DFT results

Q: What does r²SCAN+D3(BJ) give for triclinic CuClI [#2] (uniaxial strain ∥ [100]: -0.75%)?
A: The volume is 25.6 Å³/atom.

Q: What does LDA give for tetragonal Mn-Al-Pb compound MnAlPb [#129]?
A: The density of states within about 0.2 eV of the Fermi level is 0.736 states/eV per atom, the spin polarisation near the Fermi level is -64.12 % and the largest spin moment on one atom is 1.647 μB.

Q: What does HISS give for RhCu3Al3 [R3m]?
A: The density of states within about 0.2 eV of the Fermi level is 0.298 states/eV per atom.

Q: What does MS1 give for orthorhombic Mg-Pt-Zn compound Mg3Pt3Zn2 [#71]?
A: The theoretical band gap is 0.00 eV.

Task: estimate the r2SCAN result for tetragonal ordered BaIn2.5Al1.5 [#115] (biaxially strained by +1.5% in the (001) plane).
Answer: theoretical band gap 0.00 eV

Q: What does PBEsol give for NaBaAgHfS4 [P-421m]?
A: The volume is 24.9 Å³/atom.

Q: What does r2SCAN give for Si4CSn3 [R3m] (at 1 GPa)?
A: The lattice constant a is 3.993 Å, the lattice constant c is 39.52 Å, the density is 4.387 g/cm³, the mean distance to the nearest neighbour is 2.364 Å, the shortest distance from Sn to its first shell of neighbours is 2.200 Å and the longest distance from Sn to its first shell of neighbours is 2.582 Å.

Task: estimate the LDA result for orthorhombic Pt-Ni-Cu-Al compound Pt3Ni2CuAl6 [#65] (biaxially strained by -2.25% in the (001) plane).
Answer: density of states within about 0.4 eV of the Fermi level 0.364 states/eV per atom

Task: estimate the HSE06 result for tetragonal ordered BaSe0.8Te0.2 [#87].
Answer: energy of formation -2.24 eV/atom

Q: What does PBEsol+SOC give for tetragonal Np-Pt-In compound Np2Pt2In [#127] (remark: not the ground state)?
A: The density of states within about 0.2 eV of the Fermi level is 2.411 states/eV per atom, the largest spin moment on one atom is 3.020 μB and the largest orbital moment on one atom, in size is 3.188 μB.

Task: estimate the MACE-MPA-0 (machine-learned potential) result for monoclinic Pd-Au-Ag-Ga compound PdAuAg2Ga6 [#3].
Answer: shear modulus (Hill average) 7.11 GPa, Young's modulus (Hill average) 20.55 GPa, Poisson's ratio (Hill average) 0.445, longitudinal speed of sound in a polycrystal 2.930 km/s, transverse speed of sound in a polycrystal 0.920 km/s and elastic Debye temperature 117.9 K

Task: estimate the rev-vdW-DF2 result for triclinic C4H8N3O4As [#1] (P = 0.5 GPa).
Answer: theoretical smallest direct gap 3.432 eV

Task: estimate the MACE-MPA-0 (machine-learned potential) result for rhombohedral CaBi3Fe3TiO12 [#146].
Answer: elastic constant C44 41.69 GPa, Poisson's ratio (Hill average) 0.295, longitudinal speed of sound in a polycrystal 4.954 km/s, transverse speed of sound in a polycrystal 2.672 km/s and elastic Debye temperature 379.6 K

Q: What does r²SCAN+rVV10 give for trigonal Rh-Cu compound Rh2Cu7 [#162]?
A: The density of states within about 0.2 eV of the Fermi level is 0.437 states/eV per atom.

Task: estimate the HLE16 result for C13H10N4S5 [C2].
Answer: theoretical smallest direct gap 0.750 eV

Q: What does r2SCAN give for hexagonal Ni-Au-In compound Ni3AuIn2 [#191]?
A: The volume is 16.6 Å³/atom.